bare α-Al2O3(0001), ordered monolayer of the thiol C7H8S (R-SH → RS* + H*, R = benzyl, H* on a surface anion), 5.11 molecules per nm², 2 per cell by rev-vdW-DF2 (remark: this kind of calculation missed its lab check; such changes were mostly too negative) => work function shift relative to the uncoated surface, from the vacuum potential step in the absence of band bending 0.93 eV
adsorbate-free Ag(111) surface, ordered monolayer of the alcohol C8H18O (R-OH → RO* + ½ H2, R = octyl), coverage 3.97 molecules nm⁻², 2 per surface cell by optB88-vdW on rev-vdW-DF2 geometries (remark: this kind of calculation missed its lab check; such changes were mostly too negative; noisy by about 0.05 eV) => ΔWF upon coating -0.79 eV
uncoated θ-TaN(0001) whose outermost layer is Ta, ordered monolayer of the amine C8H19N (R-NH2 → RNH2*, R = octyl), coverage 4.48 molecules nm⁻², 1 per surface cell by BEEF-vdW on rev-vdW-DF2 geometries (remark: this kind of calculation missed its lab check; such changes were mostly too negative) => ΔWF upon coating -2.80 eV
clean (001) surface of monoclinic WO$_{3}$, ordered monolayer of the carboxylic acid C12H22O2 (R-COOH → RCOO* + H*, R = undec-10-enyl, H* on a surface anion), coverage 1.84 molecules nm⁻², 1 per surface cell by BEEF-vdW on rev-vdW-DF2 geometries (remark: this kind of calculation missed its lab check; such changes were mostly too negative; protons moved, so the layer isn't quite the equation's product) => work function shift relative to the uncoated surface, from the vacuum potential step in the absence of band bending -1.25 eV
pristine (10$\bar{1}$0) surface of wurtzite ZnO, ordered monolayer of the carboxylic acid C13H26O2 (R-COOH → RCOO* + H*, R = dodecyl, H* on a surface anion), coverage 2.98 molecules nm⁻², 1 per surface cell by optB88-vdW on rev-vdW-DF2 geometries (remark: this kind of calculation missed its lab check; such changes were mostly too negative) => work function shift relative to the uncoated surface, from the vacuum potential step in the absence of band bending -0.79 eV
bare AlN(10-10), ordered monolayer of the thiol C6H6S (R-SH → RS* + H*, R = phenyl, H* on a surface anion), 4.32 molecules per nm², 2 per cell by rev-vdW-DF2 (remark: this kind of calculation missed its lab check; such changes were mostly too negative) => work function shift relative to the uncoated surface, from the vacuum potential step in the absence of band bending -0.28 eV
bare Re(0001), ordered monolayer of the amine C8H19N (R-NH2 → RNH2*, R = octyl), 3.81 molecules per nm², 1 per cell by rev-vdW-DF2 (remark: this kind of calculation missed its lab check; such changes were mostly too negative) => ΔWF upon coating -2.64 eV
adsorbate-free Mo(110) surface, ordered monolayer of the carboxylic acid C7H5F9O2 (R-COOH → RCOO* + ½ H2, R = 1H,1H,2H,2H-perfluorohexyl), coverage 3.58 molecules nm⁻², 1 per surface cell by optB88-vdW on rev-vdW-DF2 geometries (remark: this kind of calculation missed its lab check; such changes were mostly too negative; noisy by about 0.05 eV; a carboxylate has bent over, and binds through its carbon too) => ΔWF upon coating 0.87 eV
bare WC(0001), ending in W, ordered monolayer of the amine C10H6F17N (R-NH2 → RNH2*, R = 1H,1H,2H,2H-perfluorodecyl), coverage 2.28 molecules nm⁻², 1 per surface cell by optB88-vdW on rev-vdW-DF2 geometries (remark: this kind of calculation missed its lab check; such changes were mostly too negative; noisy by about 0.05 eV) => ΔWF upon coating -0.93 eV
adsorbate-free Al(111) surface, ordered monolayer of the thiol C11H22S (R-SH → RS* + ½ H2, R = undec-10-enyl), coverage 4.15 molecules nm⁻², 2 per surface cell by r²SCAN+rVV10 on rev-vdW-DF2 geometries (remark: this kind of calculation missed its lab check; such changes were mostly too negative; a thicker slab binds a little more weakly) => ΔWF upon coating -0.60 eV
adsorbate-free Au(111) surface, ordered monolayer of the amine C12H27N (R-NH2 → RNH2*, R = dodecyl), coverage 3.92 molecules nm⁻², 2 per surface cell by rev-vdW-DF2 (remark: this kind of calculation missed its lab check; such changes were mostly too negative; without the herringbone reconstruction) => ΔWF upon coating -2.54 eV
clean ($\bar{1}$11) surface of monoclinic ZrO$_{2}$, ordered monolayer of the sulfonic acid C6H6O3S (R-SO3H → RSO3* + H*, R = phenyl, H* on a surface anion), coverage 2.25 molecules nm⁻², 1 per surface cell by optB88-vdW on rev-vdW-DF2 geometries (remark: this kind of calculation missed its lab check; such changes were mostly too negative) => work function shift relative to the uncoated surface, from the vacuum potential step in the absence of band bending -0.13 eV